DFT results

[HSE06 ΔSCF on r2SCAN geometries] low-density a-InGaZnO4 (ρ = 4.75 g/cm³), metal with a share of the trapped electrons at an O vacancy holding one H (charge -1; with two electrons trapped on metals) (remark: not checked against measurements; a learned potential made the glass; some sites may ionize in a larger cell; most sites are probably less stable than at charge +1): scatter (1σ) of the core-level Zn 2p binding-energy shift (over 4 sites where that is Zn) = 0.57 eV
[r2SCAN+rVV10//rev-vdW-DF2] CH3CCH(ads) → CH3CC(ads) + H(ads) on Al-terminated θ-phase CuAl2(001) (remark: the same calculation in rev-vdW-DF2 missed its lab check): activation barrier from the adsorbed reactant = 1.73 eV, energy of the transition state relative to the gas-phase reactant = -0.72 eV
[ωB97X-D3(BJ)] gaseous InOI⁺, doublet, rearranged, cation of: iodooxoindium: zero-point energy = 0.060 eV
[optB88-vdW//r2SCAN+rVV10] bare Ru(0001), HfCl4 adsorbed on a full inhibitor layer of butylamine (bound by BuNH2 → C4H10N* + ½ H2; 2.5 per nm²), 1.57 nm² cell (remark: not checked against measurements): molecular adsorption energy (negative if bound) = -1.04 eV
[HSE] oxygen vacancy with 2 incorporated fluorine atoms near the interface of amorphous HfO2 on amorphous In2O3, 0.6 Å into the amorphous In2O3 from interface 1 (remark: one site in one model; a lower structure may be missing; not checked against measurements): binding energy (positive if bound) relative to 2 separate atoms of interstitial F 5.8 Å into the amorphous In2O3 (Fermi level at the VBM of amorphous In2O3) = -1.50 eV, binding energy (positive if bound) relative to 2 separate atoms of interstitial F 5.8 Å into the amorphous In2O3 (Fermi level at mid-gap of amorphous In2O3) = 0.75 eV, binding energy (positive if bound) relative to 2 separate atoms of interstitial F 5.8 Å into the amorphous In2O3 (Fermi level at the CBM of amorphous In2O3) = 1.98 eV
[scalar-relativistic CCSD(T)] free pair of neutral zinc and krypton atoms, lowest electronic state found, relative to the separate atoms (remark: not checked against measurements): interaction energy (1.4 Å apart) = 24.07 eV, interaction energy (1.5 Å apart) = 16.64 eV, interaction energy (1.6 Å apart) = 11.66 eV, interaction energy (1.8 Å apart) = 6.002 eV, interaction energy (2 Å apart) = 3.302 eV, interaction energy (2.2 Å apart) = 1.910 eV
[DFT-LDA] SrTiO3 (perovskite, 4 f.u. cell, 1 La in place of Sr, 1 N in place of O), lowest arrangement found, stress-free, space group P1, pseudocubic axes a ≤ b ≤ c, single domain at 0 K and fixed strain (remark: the same calculation in r2SCAN+rVV10 missed its lab check; the cell is polar, so this may be a frozen ferroelectric's response; omits the quantum motion that keeps real SrTiO3 non-polar): lowest principal static permittivity = 109, middle principal static permittivity = 171, highest principal static permittivity = 329
[PBE0-D3(BJ)//ωB97X-D3(BJ)] gas-phase electron-impact dissociative ionization e + PO(OH)2 → P(OH)2⁺ + O + 2e (remark: not checked against measurements): thermochemical threshold energy at 0 K = 12.59 eV
[harmonic transition-state theory on rev-vdW-DF2] surface reaction Cu(acac)2(ads) → Cu(acac)(ads) + acac(ads) on Cu(111), acac: acetylacetonate (remark: this method missed its lab check on barriers): log10 of the forward rate constant in s⁻¹ (200 °C) = 11.4, log10 of the forward rate constant in s⁻¹ (300 °C) = 11.6, log10 of the forward rate constant in s⁻¹ (400 °C) = 11.7, log10 of the backward rate constant in s⁻¹ (300 °C, per site at unit coverages) = 11.0, log10 of the reaction probability per collision from the gas (300 °C) = 0.0
[rev-vdW-DF2] one In atom filling a single Ni vacancy 0.5 Å beneath the Ni/Si-terminated (111) facet of NiSi, axes b < a < c (remark: a host atom moved far off its site): height of In above the clean surface's top atoms = 0.01 Å, displacement of In from the lattice site = 0.68 Å, distance from In to the nearest Ni = 2.62 Å, distance from In to the nearest Si = 2.69 Å, Bader charge of In = 0.38 e, largest displacement of a host atom = 1.30 Å
[B2GP-PLYP-D3(BJ)//ωB97X-D3(BJ)] gaseous Co(MeCp)2, name: bis(methylcyclopentadienyl)cobalt (remark: not checked against measurements): vertical electron affinity = 0.39 eV, adiabatic electron affinity = 0.73 eV, anion vertical detachment energy = 1.33 eV
[scalar-relativistic MP2] free pair of neutral iridium atoms, lowest electronic state found, relative to the separate atoms (remark: not checked against measurements; lacks spin-orbit coupling, which matters here): interaction energy (1.1 Å apart) = 186.0 eV, interaction energy (1.2 Å apart) = 111.7 eV, interaction energy (1.3 Å apart) = 65.77 eV, interaction energy (1.4 Å apart) = 37.38 eV, interaction energy (1.5 Å apart) = 19.79 eV
[RPBE//r2SCAN+rVV10] OH-covered SiO2 (101) surface (α-cristobalite model) with 4.9 (Si-O)3Si-OH groups per nm², etch step (*NH)3SiF + HF(g) → (*NH)2SiF2 + *NH2 (HF breaking the Si-N back bond; NH in place of three of the site's O neighbours), 1.63 nm² cell (remark: not checked against measurements): adsorption energy before reaction (negative if bound) = -0.37 eV, reaction energy (from the separated reactants to the product) = 0.11 eV, reaction energy (from the separated reactants to the product, at the best site found) = -0.31 eV
[rev-vdW-DF2//r2SCAN+rVV10] clean W(110), reaction Hf(NEtMe)4 → C12H31HfN4* + H* (by C-H scission; Hf(NEtMe)4 = tetrakis(ethylmethylamido)hafnium) at a full inhibitor layer of butanal (bound by butanal → C4H7O* + ½ H2; 4.0 per nm²), 1.48 nm² cell (remark: not checked against measurements; an unconfirmed saddle): transition-state energy (relative to the separated reactants) = 1.53 eV, activation barrier (from the adsorbed state) = 2.11 eV, shift of the transition-state energy by the inhibitor (inhibited less uninhibited surface, each at its best site) = 4.35 eV
[optB88-vdW//rev-vdW-DF2] Mo(NH2)(CO)5/β-Mo2N(001) (mixed Mo/N termination) (remark: the same calculation in rev-vdW-DF2 missed its lab check): formation energy (against Mo(s), CH4(g), H2O(g), NH3(g) and H2(g)) = 5.31 eV
[LAK on r2SCAN geometries] 3C polytype of SiC (F-43m) in which nitrogen substitutes for 1.56% of the silicon atoms (7.6×10²⁰ dopants per cm³), periodic array of neutral dopants, at the undoped r2SCAN lattice, site symmetry 3m, no spin-orbit coupling (remark: not checked against measurements): shift of the valence band edge on doping (aligned at the host's cores) = 0.003 eV, spectral weight kept by the valence band edge = 84 %, share of the valence band edge on N = 1.1 %, spin splitting of the valence band edge (minority minus majority) = -0.095 eV, shift of the conduction band edge on doping (aligned at the host's cores) = 0.051 eV, spectral weight kept by the conduction band edge = 89 %
[r2SCAN with semicore states] a-In-Ga-O (cation ratio In:Ga = 2:1), Ga atom (bonded to 4 O at 1.82 to 1.90 Å), defect-free, quenched sample 2 (remark: such values missed their lab check; a learned potential made the glass): quadrupole coupling C_Q of ⁷¹Ga = 17.5 MHz
[LDA on r2SCAN+rVV10 geometries] T-phase (P42/nmc) HfO2 (110) film with 6 layers of metal ions and vacuum on both sides, indexed on a 3.6 × 3.6 × 5.2 Å cell, 1×2 cell, bare, held to its symmetry (remark: not checked against measurements): energy of the crystal that it was cut from relative to the bulk monoclinic (P21/c) phase = 114.6 meV per cation
[HSE06 + a hydrogenic model with r2SCAN's band mass] CuAu-ordered GaAlAs2 in P-4m2, Sn on Ga's site, an ordered alloy (remark: not converged with the cell's size; this method missed its lab check): transition level above valence band (+1/0) = 1.83 eV, transition level below conduction band (+1/0) = 0.02 eV
[B2GP-PLYP-D3(BJ)//ωB97X-D3(BJ)] gas-phase dissociation HNEtMe → NHEt + CH3, parent molecule: ethylmethylamine (remark: not checked against measurements): bond dissociation energy at 0 K = 3.33 eV
[HSE] Ta-doped Janus 2H-MoSSe monolayer, Ta on the Mo sublattice, free-standing (remark: such sites, shapes and spins missed their lab check): distance from the Ta atom to its nearest neighbour, S (charge -1) = 2.43 Å, Bader charge of the Ta atom (charge -1) = 1.78 e
[HSE] diamond cubic Si in Fd-3m, Ge on Si's site next to interstitial Si, charge +1, spin 1/2, about Cs symmetry, nucleus: Si with 4 Si at 2.35 to 2.46 Å and 1 Ge at 2.43 Å, 2.42 Å from the atom with the most spin (remark: this charge is never the stable one): net spin on the atom (in its Voronoi cell) = 0.040 electrons, net s spin on the atom (in its PAW sphere) = 0.005 electrons, net p spin on the atom (in its PAW sphere) = 0.008 electrons, net d spin on the atom (in its PAW sphere) = 0.003 electrons
[r2SCAN+rVV10] benzene adsorbed on bare α-MoO3(010), coverage 0.77 per nm², intact: shortest nonbonded distance from adsorbate C to surface O = 3.10 Å
[r2SCAN+rVV10] Zn-Ge co-doped wurtzite GaN with 8.33% Zn and 8.33% Ge on the cation sites, stress-free, one quasi-random Ga40Zn4Ge4N48 cell (remark: not checked against measurements): lattice constant a = 3.179 Å, lattice constant c = 5.181 Å
[GGA-PBEsol] rutile-type TiO2–SiO2 superlattice with (101) interfaces, 2 and 1 cation planes in turn, stress-free, space group P21/c, the ideal rutile cell's axes (remark: the same calculation in PBEsol on the r2SCAN+rVV10 structure missed its lab check): optical permittivity along a = 5.68, optical permittivity along b = 5.92, optical permittivity along c = 6.75
[r2SCAN+rVV10] La-doped polar orthorhombic Hf0.5Zr0.5O2 (Pca2₁) with La on 6.25% of cation sites and charge-compensating vacancies on 1.56% of O sites, (111) film at +2% biaxial strain, one quasi-random Hf15Zr15La2O63 cell, lowest unconstrained path found for polarization reversal in 32 formula units: volume per cation site (at the transition state) = 34.73 Å³, theoretical band gap (at the transition state) = 4.11 eV
[r2SCAN-D4//ωB97X-D3(BJ)] Cl-loss channel forming InF⁻ in DEA to gaseous InFCl (remark: not checked against measurements): thermochemical threshold energy at 0 K = 1.59 eV
[ωB97M-V//ωB97X-D3(BJ)] gas-phase dissociation W(NtBu)(NMe2)⁺ → W(NMe2)⁺ + NtBu (remark: not checked against measurements; a ground state's spin is unsure; spin-contaminated): dissociation energy at 0 K = 5.53 eV
[G0W0 from r2SCAN + r2SCAN relaxation energies] ScAl7N8 in No. 8, Si interstitial defect, an ordered alloy (remark: a lower state may be missing; not converged with the cell's size; the host's gap may be too narrow; not checked against measurements): transition level above valence band (-1/-2) = 4.50 eV
[RPBE] Ti lattice-matched in-plane to an Fe(100) substrate (remark: the same calculation in r2SCAN+rVV10 missed its lab check on wetting): energy per atom to add monolayer 1 from the unstrained bulk metal (negative if it wets) = -0.44 eV, energy per atom to add monolayer 2 from the unstrained bulk metal = 0.05 eV, energy per atom to add monolayer 3 from the unstrained bulk metal = 0.09 eV, change in surface energy from the first monolayer, against the bulk metal = -0.87 J/m², binding energy per atom of the first monolayer against free atoms (positive if bound) = 5.26 eV, energy per atom to bury the first monolayer under the substrate's top layer = 0.14 eV
[rev-vdW-DF2 on r2SCAN+rVV10 geometries] one calcium atom on a suspended hexagonal BN single layer with a four-atom nanopore centred on a missing B site, its three neighbours also missing (remark: not checked against measurements; leaving the opening costs more): barrier to pass through the sheet from where it lands = 0.42 eV
[rev-vdW-DF2 on r2SCAN+rVV10 geometries] Bi/h-BN free-standing monolayer with a pentagon-heptagon grain boundary, tilt angle 21.8°, homoelemental B-B bonds (one Bi atom) (remark: not checked against measurements; assumes that the spin changes freely): barrier to pass through the sheet from where it lands (from above) = 7.16 eV, barrier to pass through the sheet from where it lands (from below) = 7.16 eV